Q: What does r2SCAN give for AgF3Na in #9?
A: The formation energy is -1.97 eV atom⁻¹.

Q: What does PBE give for Cr2Si6V in #71?
A: The formation energy is -0.38 eV atom⁻¹.